First-principles data

We ran r²SCAN+rVV10 on a loss peak (mostly the O-H stretch of OH bonded to Si) in the infrared difference spectrum (after less before, reacting groups only, field normal to the surface, 20 cm-1 line width) of the step O-H* + HfCp(NMe2)3 → O-Hf(C5H5)(NMe2)2* + HNMe2 on (101)-oriented alpha-cristobalite SiO$_{2}$ with 4.9 Q3 Si-OH surface sites per nm² (A$_{cell}$ = 1.6 nm²) (remark: not checked against measurements; the product may have lower forms) and found that its magnitude of the negative IR difference peak per cell, as the intensity of one line of equal height is 7.8 km/mol.
We ran r²SCAN+rVV10 on a loss peak (mostly the Si-H stretch of SiH bonded to three Si) in the infrared difference spectrum (after less before, reacting groups only, field normal to the surface, 20 cm-1 line width) of the step O-H* + MoO2Cl2 → O-MoO2Cl* + HCl on Si(100)-(2×1) with coadsorbed OH and H (one pair per dimer, all OH along one edge of the dimer row) (A$_{cell}$ = 1.2 nm²) (remark: not checked against measurements; this method's intensities are noisy on Si and Ge, and weak ones by twofold or more; the product may have lower forms) and found that its magnitude of the negative IR difference peak per cell, as the intensity of one line of equal height is 37 km/mol.
We ran r²SCAN+rVV10 on a loss peak (mostly the scissor of NH2 bonded to Si) in the infrared difference spectrum (after less before, reacting groups only, field normal to the surface, 20 cm-1 line width) of the step N-H* + Hf(MeCp)2Me(OMe) → N-Hf(MeCp)2(OMe)* + CH4 on β-Si$_{3}$N$_{4}$(0001) with surface densities of 6.0 nm⁻² for NH$_{2}$ and 6.0 nm⁻² for NH (A$_{cell}$ = 1.5 nm²) (remark: not checked against measurements; the product may have lower forms) and found that its magnitude of the negative IR difference peak per cell, as the intensity of one line of equal height is 84 km/mol.
We ran r²SCAN+rVV10 on a loss peak (mostly the Ga-H stretch of GaH bonded to three N) in the infrared difference spectrum (after less before, reacting groups only, field normal to the surface, 20 cm-1 line width) of the step H* + H* → H2(g) (at two bonded surface atoms (Ga-H and N-H)) on otherwise clean GaN(10-10) (A$_{cell}$ = 1.3 nm²) (remark: not checked against measurements; the product may have lower forms) and found that its magnitude of the negative IR difference peak per cell, as the intensity of one line of equal height is 56 km/mol.
We ran r²SCAN+rVV10 on a loss peak (mostly the Si-H stretch of SiH bonded to three Ge) in the infrared difference spectrum (after less before, reacting groups only, field normal to the surface, 20 cm-1 line width) of the step Si-H* + HfCl4 → Si-HfCl3* + HCl on hydrogen-covered (100) face of Si$_{0.5}$Ge$_{0.5}$ (2×1 phase, one H bound to each dimer atom) (A$_{cell}$ = 1.2 nm²) (remark: not checked against measurements; this method's intensities are noisy on Si and Ge, and weak ones by twofold or more; one random arrangement of the alloy; the product may have lower forms) and found that its magnitude of the negative IR difference peak per cell, as the intensity of one line of equal height is 18 km/mol.
We ran r²SCAN+rVV10 on a loss peak (mostly the O-H stretch of OH bonded to Ge) in the infrared difference spectrum (after less before, reacting groups only, field normal to the surface, 20 cm-1 line width) of the step O-H* + MoO2Cl2 → O-MoO2Cl* + HCl on Ge(100)-(2×1) with coadsorbed OH and H (one pair per dimer, all OH along one edge of the dimer row) (A$_{cell}$ = 1.3 nm²) (remark: not checked against measurements; this method's intensities are noisy on Si and Ge, and weak ones by twofold or more; the product may have lower forms) and found that its magnitude of the negative IR difference peak per cell, as the intensity of one line of equal height is 25 km/mol.
We ran r²SCAN+rVV10 on a loss peak (mostly the O-H stretch of hydrogen-bonded OH bonded to Si) in the infrared difference spectrum (after less before, reacting groups only, field normal to the surface, 20 cm-1 line width) of the step O-H* + SiMe3(NMe2) → O-SiMe3* + HNMe2 on 4H-SiC(0001) slab with one OH adsorbed on every first-layer Si atom (A$_{cell}$ = 1.0 nm²) (remark: not checked against measurements; an idealized termination; the product may have lower forms) and found that its magnitude of the negative IR difference peak per cell, as the intensity of one line of equal height is 32 km/mol.
When a loss peak (mostly the O-H stretch of OH bonded to Hf) in the infrared difference spectrum (after less before, reacting groups only, field normal to the surface, 20 cm-1 line width) of the step O-H* + HfCl4 → O-HfCl3* + HCl on hydroxylated monoclinic HfO2(-111), with 2.3 terminal OH and 2.3 bridging OH per nm² (1.3 nm² cell) is calculated with r²SCAN+rVV10 (remark: not checked against measurements; the product may have lower forms), the magnitude of the negative IR difference peak per cell, as the intensity of one line of equal height is 12 km/mol.
When a loss peak (mostly the C-H stretch of CH bonded to three C) in the infrared difference spectrum (after less before, reacting groups only, field normal to the surface, 20 cm-1 line width) of the step C-H* + SiMe3(NMe2) → C-SiMe3* + HNMe2 on diamond(111) with one C–H bond at each surface C atom (A$_{cell}$ = 0.9 nm²) is calculated with r²SCAN+rVV10 (remark: not checked against measurements; the product may have lower forms), the magnitude of the negative IR difference peak per cell, as the intensity of one line of equal height is 60 km/mol.
When a loss peak (mostly the symmetric C-H stretch of CH3 bonded to Si) in the infrared difference spectrum (after less before, reacting groups only, field normal to the surface, 20 cm-1 line width) of the step Cl* + SiMe3* → SiMe3Cl (earlier: SiMe3Cl dissociates at its bond to Cl) on bare Ru(0001) (1.0 nm² cell) is calculated with r²SCAN+rVV10 (remark: not checked against measurements; the product may have lower forms), the magnitude of the negative IR difference peak per cell, as the intensity of one line of equal height is 6.1 km/mol.
When a loss peak (mostly the scissor of NH2 bonded to Al) in the infrared difference spectrum (after less before, reacting groups only, field normal to the surface, 20 cm-1 line width) of the step N-H* + SiMe3(NMe2) → N-SiMe3* + HNMe2 on saturated AlN(10-10) with one Al–NH$_{2}$ bond per topmost Al and one N–H bond per topmost N (A$_{cell}$ = 0.9 nm²) is calculated with r²SCAN+rVV10 (remark: not checked against measurements; the product may have lower forms), the magnitude of the negative IR difference peak per cell, as the intensity of one line of equal height is 32 km/mol.
We ran r²SCAN+rVV10 on a loss peak (mostly the O-H stretch of OH bonded to two Al; the lower in wavenumber of 2 such) in the infrared difference spectrum (after less before, reacting groups only, field normal to the surface, 20 cm-1 line width) of the step O-H* + O-HfCl3* → (O)2HfCl2* + HCl (earlier: HfCl4 binds at O-H and loses Cl as HCl) on OH-terminated α-Al$_{2}$O$_{3}$(0001) with 15.3 bridging OH nm⁻² (A$_{cell}$ = 1.4 nm²) (remark: not checked against measurements; the product may have lower forms) and found that its magnitude of the negative IR difference peak per cell, as the intensity of one line of equal height is 6.3 km/mol.